Compound & Space group & Case & lab value & Method & Remark & Result \\
\hline
Cu2CdCl4 & I-42m & - & - & hybrid DFT (HSE06) & - & computed band gap 2.52 eV \\
Gd$_2$Pd$_6$In & P$\bar{3}$m1, No. 164 & +0.75% uniaxial strain along [0001] & - & hybrid DFT (HSE06) & doubtful & density of states within about 0.2 eV of the Fermi level 0.278 states/eV per atom \\
La$_5$As$_4$Sb & I4/mmm, No. 139 & +1.5% biaxial strain in the (001) plane & - & PET-OMat-S (machine-learned potential) & - & volume 31.6 Å³/atom \\
mercurous chloride & I4/mmm, No. 139 & - & a = 4.46, c = 10.91 Å (HgCl type), density 7.15 g/cm³ (tetragonal, 293 K) & HSE06+D3 & - & lattice constant a 4.572 Å; lattice constant c 11.02 Å; density 6.808 g/cm³; mean distance to the nearest neighbour 2.426 Å \\
NiAs-type IrSn & - & -0.75% biaxial strain in the (11-20) plane & - & DFT (r2SCAN) & - & density of states within about 0.2 eV of the Fermi level 0.378 states/eV per atom; mean Fermi velocity 8.099 10⁵ m/s; energy relative to the unstrained cell 1.822 meV/atom; mean in-plane stress, positive in tension -1.861 GPa \\
NiV$_2$Ge$_2$ & C2/m, No. 12 & - & - & DFT (r2SCAN) & - & volume 13.6 Å³/atom \\
Zn$_2$InBi$_2$ & I4/mmm, No. 139 & - & - & DFT (PBEsol) & - & lowest optical phonon at the zone centre (negative if imaginary) 46.78 cm⁻¹ \\
Kr & Fm-3m & - & - & PET-OMAD-S+D3(BJ) (machine-learned potential) & - & volume 149.5 Å³/atom \\
Al$_2$LiAgO$_4$ & P$\bar{6}$m2, No. 187 & - & - & r2SCAN+D4 & - & volume 10.3 Å³/atom \\
rutile ruthenium dioxide & - & -3% biaxial strain in the (001) plane, other dimensions held & - & r2SCAN+rVV10 & - & density of states within about 0.2 eV of the Fermi level 0.460 states/eV per atom \\
delafossite AgScO$_2$ & R$\bar{3}$m, No. 166 & - & - & DFT (r2SCAN) & - & volume 13.8 Å³/atom \\
BaPbCoGe$_2$ & I4mm, No. 107 & - & - & vdW-DF2 & - & volume 25.8 Å³/atom \\